Simulation summary

harmonic transition-state theory on r2SCAN+rVV10//rev-vdW-DF2 run on elementary step SiH2I2* + * → SiHI2* + H* on tetragonal MoSi2(112) with Si termination (remark: the same calculation in rev-vdW-DF2 missed its lab check on barriers) finished: log10 of the rate constant of the forward reaction in s⁻¹ at 200 °C = 10.0, log10 of the rate constant of the forward reaction in s⁻¹ at 300 °C = 10.4, log10 of the rate constant of the forward reaction in s⁻¹ at 400 °C = 10.7, log10 of the backward rate constant in site⁻¹ s⁻¹ at 300 °C and unit coverages = -1.3, log10 γ at 300 °C, γ = reaction probability per gas-surface collision = -1.1
harmonic transition-state theory on rev-vdW-DF2 run on conversion of surface-bound cyclo[C(CHCH2)CCCHCH] to cyclo[C(CHCH)CCCHCH] by O adatoms, with OH* as co-product, on Ru(10-15) (remark: this method missed its lab check on barriers) finished: log10 of the site-normalized forward rate constant in s⁻¹ at unit coverages, 200 °C = -0.1, log10 of the site-normalized forward rate constant in s⁻¹ at unit coverages, 300 °C = 2.1, log10 of the site-normalized forward rate constant in s⁻¹ at unit coverages, 400 °C = 3.6, log10 of the backward rate constant in site⁻¹ s⁻¹ at 300 °C and unit coverages = 3.4
harmonic transition-state theory on rev-vdW-DF2 run on *CH3C(CH)CH2 → *CH3C(CH)CH + *H over Mo(321) (remark: this method missed its lab check on barriers) finished: log10 of the rate constant of the forward reaction in s⁻¹ at 200 °C = 9.7, log10 of the rate constant of the forward reaction in s⁻¹ at 300 °C = 10.3, log10 of the rate constant of the forward reaction in s⁻¹ at 400 °C = 10.7, log10 of the backward rate constant in site⁻¹ s⁻¹ at 300 °C and unit coverages = 3.0
harmonic transition-state theory on rev-vdW-DF2 run on elementary step NH2N* → NHN* + H* on β-Mo2N(001) (Mo/N termination) (remark: this method missed its lab check on barriers) finished: log10 of the rate constant of the forward reaction in s⁻¹ at 200 °C = 6.4, log10 of the rate constant of the forward reaction in s⁻¹ at 300 °C = 7.5, log10 of the rate constant of the forward reaction in s⁻¹ at 400 °C = 8.3, log10 of the backward rate constant in site⁻¹ s⁻¹ at 300 °C and unit coverages = -0.3